{"compound": "RhV6Si", "space_group": "Pm-3", "method": "r2SCAN meta-GGA", "density [g/cm³]": 6.928, "mean distance to the nearest neighbour [Å]": 2.413, "lattice constant a [Å]": 4.713, "mean distance from the Si site to its 12 nearest neighbours [Å]": 2.631}
{"compound": "ZnPdLaGe2", "space_group": "I-4m2", "system": "+1% biaxial strain in the (110) plane", "method": "r2SCAN meta-GGA", "remark": "without LO-TO splitting", "top optical phonon [cm⁻¹]": 221}
{"compound": "Tl2RbCO3F", "space_group": "P21/m", "method": "DFT (PBEsol)", "highest zone-centre vibration of the computed cell [cm⁻¹]": 1398}
{"compound": "MgHfIrIn", "space_group": "F-43m", "method": "PBEsol+D3(BJ)-ATM", "elastic constant C44 [GPa]": 115.2, "Poisson's ratio (Hill average)": 0.334}
{"compound": "PdTa", "space_group": "P4/nmm", "method": "PBEsol+DMFT", "largest lasting moment of a d shell in the paramagnet [μB]": 0.000, "largest instantaneous moment of a d shell [μB]": 0.820, "mass enhancement of the quasiparticles": 1.008}
{"compound": "GaNiAuBa", "space_group": "R3m", "method": "MACE-MPA-0 (machine-learned potential)", "bulk modulus [GPa]": 51}
{"compound": "K4Rb4Se3S", "space_group": "Pm", "method": "DFT (PBEsol)", "volume [Å³ per atom]": 34.2}
{"compound": "SnCdPbS3", "space_group": "P3m1", "system": "-1.5% biaxial strain in the (0001) plane", "method": "HISS", "calculated band gap [eV]": 0.82}